Computed values

Calculations on CaLu2Ru [P4/mmm] (on the lattice of CaY2Ru) with r2SCAN yield a c-axis resistivity–mean free path product of 14.93 10⁻¹⁶ Ω m².

With PBEsol, we obtain for ZnZr3Ti2 [P4/mmm] (on the lattice of MgZr3Ti2) a c-axis resistivity–mean free path product of 23.86 10⁻¹⁶ Ω m².

With r2SCAN, we obtain for Sr4CuAu [P4/mmm] (remark: doubtful) a c-axis resistivity–mean free path product of 16.92 10⁻¹⁶ Ω m².

Calculations on Ag2Ni3In [R-3m] (on the lattice of Mg2Ni3In) with PBEsol yield a c-axis resistivity–mean free path product of 11.87 10⁻¹⁶ Ω m².

With PBEsol, we obtain for BaMgAg [P4/nmm] a c-axis resistivity–mean free path product of 34.56 10⁻¹⁶ Ω m², a Poisson's ratio (Voigt–Reuss–Hill average) of 0.375, a longitudinal wave speed c_L in a polycrystal of 2.617 km s⁻¹, a polycrystalline shear wave velocity of 1.170 km s⁻¹ and a Θ_D (elastic) of 126.2 K.

With r2SCAN, we obtain for Sc2HfZnN [P4/mmm] (on the lattice of Sc2TiZnN) a c-axis resistivity–mean free path product of 15.52 10⁻¹⁶ Ω m².

Calculations on GaAlNAs [P3m1] with r2SCAN+D3(BJ)-ATM yield a c-axis resistivity–mean free path product of 102.9 10⁻¹⁶ Ω m².

Calculations on ZrRuIrSi2 [I-4m2] with r2SCAN yield a c-axis resistivity–mean free path product of 10.88 10⁻¹⁶ Ω m².

Calculations on HfRh2Ga [I4/mmm] with r2SCAN yield a c-axis resistivity–mean free path product of 5.886 10⁻¹⁶ Ω m².

Calculations on SrCdIn2Sn [I4mm] with r2SCAN yield a c-axis resistivity–mean free path product of 55.93 10⁻¹⁶ Ω m².

Calculations on SrMgRh2Ge2 [P-3m1] (on the lattice of CaMgRh2Ge2) with PBEsol yield a c-axis resistivity–mean free path product of 22.43 10⁻¹⁶ Ω m².

With r2SCAN, we obtain for ScZrRuAu [P4mm] a c-axis resistivity–mean free path product of 8.504 10⁻¹⁶ Ω m².

With r2SCAN, we obtain for HfGaS [P4/nmm] a c-axis resistivity–mean free path product of 86.83 10⁻¹⁶ Ω m².

Calculations on HfTa2Ru3 [P4/mmm] (on the lattice of HfZr2Ru3) with PBEsol yield a c-axis resistivity–mean free path product of 13.09 10⁻¹⁶ Ω m².

Calculations on Ti2Al [I4/mcm] with r2SCAN yield a c-axis resistivity–mean free path product of 8.255 10⁻¹⁶ Ω m².

With r2SCAN, we obtain for Ga3Sb2 [P-3m1] a c-axis resistivity–mean free path product of 17.30 10⁻¹⁶ Ω m².